Simulation summary

Crystal  System  Theory  Remark  Result
amorphous multicomponent oxide with In, Ga and Zn cations in a mole ratio of 1:3:2  O atom (bonded to 1 In, 2 Ga and 1 Zn; 3.38 Å from the defect) at interstitial H (charge -1; as a hydroxyl; nearest metals Ga at 2.4 Å, Zn at 2.7 Å, Ga at 2.9 Å, In at 3.1 Å and In at 3.2 Å)  HSE06 on r2SCAN geometries  such values missed their lab check; a learned potential made the glass; metals trap two of the electrons, and in HSE06 such forms are almost never as stable as charge +1; includes a lasting rearrangement of the glass  nuclear quadrupole coupling constant C_Q of ¹⁷O 3.10 MHz
amorphous InGaZnO4 cooled from the melt at 270 K/ps  O atom (bonded to 2 In and 1 Ga; to 2 In, 1 Ga and 1 Zn without the defect; 2.64 Å from the defect) at an O vacancy holding one H (charge -1; as H on metal; the missing O was bonded to 1 In, 1 Ga and 1 Zn; nearest metals Zn at 1.6 Å, In at 2.0 Å, Ga at 2.5 Å, Zn at 3.1 Å and Zn at 3.5 Å)  LAK on r2SCAN geometries  such values missed their lab check; a learned potential made the glass; it may ionize in a larger cell; metals trap two of the electrons, and in HSE06 such forms are almost never as stable as charge +1; includes a lasting rearrangement of the glass  nuclear quadrupole coupling constant C_Q of ¹⁷O -2.52 MHz
amorphous multicomponent oxide with In, Ga and Zn cations in a mole ratio of 4:1:1  O atom (bonded to 1 In and 2 Ga; 2.47 Å from the defect) at an O vacancy holding one H (charge -1; as H on metal; the missing O was bonded to 1 In and 2 Ga; nearest metals Zn at 1.7 Å, In at 1.8 Å, In at 2.3 Å, In at 2.4 Å and Ga at 3.5 Å)  HSE06 on r2SCAN geometries  such values missed their lab check; a learned potential made the glass; metals trap two of the electrons, and in HSE06 such forms are almost never as stable as charge +1  nuclear quadrupole coupling constant C_Q of ¹⁷O 4.62 MHz
amorphous multicomponent oxide with In, Ga and Zn cations in a mole ratio of 2:1:2  O atom (bonded to 2 In and 2 Zn; 2.88 Å from the defect) at interstitial H (charge -1; as H on metal; nearest metals In at 1.8 Å, In at 2.0 Å, In at 3.0 Å, Ga at 3.0 Å and Zn at 3.2 Å)  HSE06 on r2SCAN geometries  such values missed their lab check; a learned potential made the glass; usually not the lowest form at this charge; the sign means little, as η is near 1  nuclear quadrupole coupling constant C_Q of ¹⁷O 1.36 MHz
amorphous In-Ga-Zn oxide (In:Ga:Zn = 5:1:6)  O atom (neighbours Zn at 1.97 Å (which has 5 O), Zn at 1.98 Å (3 O), In at 2.06 Å (5 O), Zn at 2.43 Å (4 O); 2.81 Å from the defect) at interstitial H (charge -1; as H on metal; nearest metals Zn at 1.6 Å, Zn at 1.7 Å, In at 2.7 Å, In at 3.4 Å and Ga at 3.6 Å)  HSE06 on r2SCAN geometries  such values missed their lab check; a learned potential made the glass; usually not the lowest form at this charge; includes a lasting rearrangement of the glass  nuclear quadrupole coupling constant C_Q of ¹⁷O 4.49 MHz; asymmetry ηQ of the quadrupole coupling tensor 0.72
amorphous InZnO_x (In/Zn = 5/1)  O atom (bonded to 3 In and 1 Zn; 2.71 Å from the defect) at an O vacancy holding two H (charge 0; as two H on metals; the missing O was bonded to 3 In; nearest metals In at 2.0 Å, In at 2.1 Å, In at 2.3 Å, In at 2.8 Å and In at 3.3 Å)  HSE06 on r2SCAN geometries  such values missed their lab check; a learned potential made the glass  nuclear quadrupole coupling constant C_Q of ¹⁷O -1.63 MHz
amorphous GaZnO_x (Ga/Zn = 2/1)  O atom (bonded to 3 Zn; to 1 Ga and 3 Zn without the defect; 2.31 Å from the defect) at an O vacancy holding one H (charge +1; as H on metal; the missing O was bonded to 2 Ga and 2 Zn; nearest metals Ga at 1.8 Å, Zn at 2.1 Å, Ga at 2.4 Å, Zn at 2.6 Å and Ga at 3.4 Å)  DFT (r2SCAN)  such values missed their lab check; a learned potential made the glass  nuclear quadrupole coupling constant C_Q of ¹⁷O 5.06 MHz; asymmetry ηQ of the quadrupole coupling tensor 0.39
amorphous InZnO_x (In/Zn = 1/2)  O atom (bonded to 1 In and 3 Zn; 3.85 Å from the defect) at an O vacancy holding two H (charge +2; as one H on metal and a hydroxyl; the missing O was bonded to 2 In and 2 Zn; nearest metals Zn at 2.0 Å, In at 2.1 Å, In at 2.6 Å, Zn at 3.0 Å and Zn at 3.0 Å)  DFT (r2SCAN)  such values missed their lab check; a learned potential made the glass  nuclear quadrupole coupling constant C_Q of ¹⁷O 3.13 MHz; asymmetry ηQ of the quadrupole coupling tensor 0.46
amorphous multicomponent oxide with In, Ga and Zn cations in a mole ratio of 10:1:1  O atom (bonded to 3 In; 3.51 Å from the defect) at interstitial H (charge -1; as a hydroxyl; nearest metals In at 2.6 Å, Ga at 2.7 Å, In at 2.7 Å, In at 2.7 Å and In at 2.8 Å)  HSE06 on r2SCAN geometries  such values missed their lab check; a learned potential made the glass; it may ionize in a larger cell; metals trap two of the electrons, and in HSE06 such forms are almost never as stable as charge +1  nuclear quadrupole coupling constant C_Q of ¹⁷O 5.27 MHz
amorphous InZnO_x (In/Zn = 1/3)  O atom (bonded to 2 In and 2 Zn; 3.39 Å from the defect) at an O vacancy holding one H (charge -1; as H on metal; the missing O was bonded to 1 In and 3 Zn; nearest metals Zn at 1.5 Å, Zn at 2.0 Å, Zn at 2.1 Å, In at 2.1 Å and In at 3.5 Å)  LAK on r2SCAN geometries  such values missed their lab check; a learned potential made the glass; it may ionize in a larger cell; metals trap two of the electrons, and in HSE06 such forms are almost never as stable as charge +1  nuclear quadrupole coupling constant C_Q of ¹⁷O -2.20 MHz
amorphous multicomponent oxide with In, Ga and Zn cations in a mole ratio of 2:1:1  O atom (bonded to 2 In and 1 Zn at 1.93 to 2.21 Å), defect-free, quenched sample 3  DFT (r2SCAN)  such values missed their lab check; a learned potential made the glass  nuclear quadrupole coupling constant C_Q of ¹⁷O 1.87 MHz; asymmetry ηQ of the quadrupole coupling tensor 0.64
amorphous multicomponent oxide with In, Ga and Zn cations in a mole ratio of 3:1:2  O atom (bonded to 3 In and 1 Zn; 2.65 Å from the defect) at an O vacancy (charge 0; the missing O was bonded to 2 In and 2 Zn; nearest metals Zn at 1.7 Å, In at 2.0 Å, Zn at 2.3 Å, In at 2.5 Å and In at 3.2 Å)  LAK on r2SCAN geometries  such values missed their lab check; a learned potential made the glass; it may ionize in a larger cell  nuclear quadrupole coupling constant C_Q of ¹⁷O -2.35 MHz
amorphous-phase In2O3  O atom (bonded to 4 In; 3.18 Å from the defect) at an O vacancy (charge +2; the missing O was bonded to 4 In; nearest metals In at 2.1 Å, In at 2.2 Å, In at 2.9 Å, In at 3.0 Å and In at 3.9 Å)  HSE06 on r2SCAN geometries  such values missed their lab check; a learned potential made the glass  nuclear quadrupole coupling constant C_Q of ¹⁷O -3.56 MHz
amorphous InGaO_x (In/Ga = 1/1)  O atom (bonded to 2 In and 2 Ga at 1.89 to 2.21 Å), defect-free, quenched sample 3  LAK on r2SCAN geometries  such values missed their lab check; a learned potential made the glass; the sign means little, as η is near 1  nuclear quadrupole coupling constant C_Q of ¹⁷O -0.89 MHz
amorphous InZnO_x (In/Zn = 1/5)  O atom (bonded to 1 In and 3 Zn at 2.00 to 2.16 Å), defect-free, quenched sample 1  HSE06 on r2SCAN geometries  such values missed their lab check; a learned potential made the glass  nuclear quadrupole coupling constant C_Q of ¹⁷O 2.08 MHz
amorphous In-Ga oxide (In:Ga = 1:2)  O atom (bonded to 3 Ga; 3.60 Å from the defect) at an O vacancy holding one H (charge +1; as H on metal; the missing O was bonded to 4 Ga; nearest metals Ga at 1.8 Å, Ga at 2.0 Å, Ga at 2.2 Å, Ga at 2.2 Å and Ga at 3.3 Å)  LAK on r2SCAN geometries  such values missed their lab check; a learned potential made the glass  nuclear quadrupole coupling constant C_Q of ¹⁷O 5.79 MHz
amorphous multicomponent oxide with In, Ga and Zn cations in a mole ratio of 1:2:1  O atom (bonded to 1 In, 1 Ga and 1 Zn; 3.94 Å from the defect) at an O vacancy holding two H (charge +2; as one H on metal and a hydroxyl; the missing O was bonded to 2 In, 1 Ga and 1 Zn; nearest metals Zn at 2.0 Å, Ga at 2.1 Å, In at 2.5 Å, In at 2.9 Å and Ga at 3.2 Å)  HSE06 on r2SCAN geometries  such values missed their lab check; a learned potential made the glass  nuclear quadrupole coupling constant C_Q of ¹⁷O 4.85 MHz
amorphous In-Ga-Zn oxide (In:Ga:Zn = 1:3:6)  O atom (bonded to 4 Zn; 3.56 Å from the defect) at an O vacancy holding two H (charge +2; as one H on metal and a hydroxyl; the missing O was bonded to 1 Ga and 3 Zn; nearest metals Ga at 1.7 Å, Zn at 2.0 Å, Zn at 2.1 Å, Zn at 2.4 Å and Ga at 3.3 Å)  DFT (r2SCAN)  such values missed their lab check; a learned potential made the glass; includes a lasting rearrangement of the glass  nuclear quadrupole coupling constant C_Q of ¹⁷O 1.82 MHz; asymmetry ηQ of the quadrupole coupling tensor 0.57
amorphous In-Ga oxide (In:Ga = 2:1)  O atom (bonded to 3 In and 1 Ga; to 2 In and 1 Ga without the defect; 2.74 Å from the defect) at an O vacancy holding one H (charge -1; as H on metal; the missing O was bonded to 2 In and 1 Ga; nearest metals In at 1.4 Å, In at 1.9 Å, Ga at 2.2 Å, In at 3.4 Å and In at 3.4 Å)  HSE06 on r2SCAN geometries  such values missed their lab check; a learned potential made the glass; metals trap two of the electrons, and in HSE06 such forms are almost never as stable as charge +1; the sign means little, as η is near 1  nuclear quadrupole coupling constant C_Q of ¹⁷O 2.87 MHz
amorphous multicomponent oxide with In, Ga and Zn cations in a mole ratio of 2:2:1  O atom (bonded to 1 In and 2 Ga at 1.92 to 2.14 Å), defect-free, quenched sample 6  HSE06 on r2SCAN geometries  such values missed their lab check; a learned potential made the glass  nuclear quadrupole coupling constant C_Q of ¹⁷O 5.92 MHz
amorphous In-Ga-Zn oxide (In:Ga:Zn = 1:1:2)  O atom (bonded to 1 In, 2 Ga and 1 Zn; 2.84 Å from the defect) at interstitial H (charge -1; as H on metal; nearest metals Ga at 1.6 Å, Zn at 1.9 Å, Zn at 2.3 Å, In at 3.0 Å and Zn at 3.2 Å)  HSE06 on r2SCAN geometries  such values missed their lab check; a learned potential made the glass; usually not the lowest form at this charge; includes a lasting rearrangement of the glass  nuclear quadrupole coupling constant C_Q of ¹⁷O 3.48 MHz
amorphous multicomponent oxide with In, Ga and Zn cations in a mole ratio of 1:1:4  O atom (bonded to 4 Zn; 3.49 Å from the defect) at interstitial H (charge +1; as a hydroxyl; nearest metals Zn at 2.5 Å, Zn at 2.5 Å, In at 2.6 Å, Zn at 2.7 Å and In at 2.7 Å)  DFT (r2SCAN)  such values missed their lab check; a learned potential made the glass; includes a lasting rearrangement of the glass  nuclear quadrupole coupling constant C_Q of ¹⁷O 2.53 MHz; asymmetry ηQ of the quadrupole coupling tensor 0.06
amorphous multicomponent oxide with In, Ga and Zn cations in a mole ratio of 1:4:1  O atom (bonded to 1 In and 3 Ga at 1.87 to 2.34 Å), defect-free, quenched sample 1  r2SCAN with semicore states  such values missed their lab check; a learned potential made the glass  nuclear quadrupole coupling constant C_Q of ¹⁷O 3.59 MHz